crystal  space group  system  functional  theoretical band gap [eV]
ordered Mo0.25W0.75S0.5Se1.5  -  2D sheet, under an in-plane biaxial strain of -3%  HSE06@PBE  2.0
Pb5SSe2Te2  R3m  +2.4% biaxial strain in the (0001) plane  GGA-PBE  0.3
ScTeCl  -  2D sheet, same cell size and shape as GaTeCl  HSE  2.8
PdKCsBr4  Pmmm  -  PBE0@PBE  3.4